- Sc3Sr3Sb4 [P21/m]: r2SCAN meta-GGA (remark: the magnetic order is undecided) magnetization M 0.00 μB per atom
- AuPdZrYBa [I4mm]: r2SCAN meta-GGA magnetization M 0.00 μB per atom
- ZrAl2S5 [C2/m]: r²SCAN+rVV10 magnetization M 0.00 μB per atom
- Ga(CO3)F [P21/c]: r2SCAN meta-GGA magnetization M 0.00 μB per atom
- BeOsKH7 [P4122]: r2SCAN meta-GGA magnetization M 0.00 μB per atom
- YSr2O3 [Immm]: r2SCAN meta-GGA magnetization M 0.00 μB per atom
- HfScSi [P4/nbm]: r2SCAN meta-GGA (remark: the magnetic order is undecided) magnetization M 0.27 μB per atom
- InAuO2 [R-3m]: r2SCAN meta-GGA magnetization M 0.00 μB per atom
- ZrZn5 [P6/mmm]: r2SCAN meta-GGA magnetization M 0.00 μB per atom
- Zn3Li2P2H2 [P3m1]: r2SCAN meta-GGA magnetization M 0.00 μB per atom
- Sc2CdS4 [Cmcm]: r2SCAN meta-GGA magnetization M 0.00 μB per atom
- RuZrP2 [Pnma]: r²SCAN+rVV10 magnetization M 0.00 μB per atom
- Mn2SrAs2 [I4/mmm]: r2SCAN meta-GGA magnetization M 0.00 μB per atom
- Ag3CuTeS [P21]: HSE06+D3 magnetization M 0.00 μB per atom
- orpiment (arsenic(III) sulfide) [P21/c]: r²SCAN+rVV10 magnetization M 0.00 μB per atom
- CuBeO2 [P42/mmc]: r²SCANh magnetization M 0.00 μB per atom
- MnWO7Se [R-3m]: r²SCAN+U+rVV10 magnetization M 0.00 μB per atom
- In4B [C2/m]: r2SCAN meta-GGA magnetization M 0.00 μB per atom
- CoNiYO4 [P-1]: r²SCAN+U magnetization M 0.14 μB per atom
- IrBi2Se5 [P21/m]: HSE06+D3 magnetization M 0.00 μB per atom
- ZrTi2Mo2N5 [R-3m]: r2SCAN meta-GGA magnetization M 0.00 μB per atom
- YCuNiS4 [P-1]: r²SCAN+rVV10 (remark: the magnetic order is undecided) magnetization M 0.00 μB per atom
- Mn3TcTh2 [R-3m]: r2SCAN meta-GGA magnetization M 0.56 μB per atom
- In2Al3N5 [Pna21]: r2SCAN meta-GGA magnetization M 0.00 μB per atom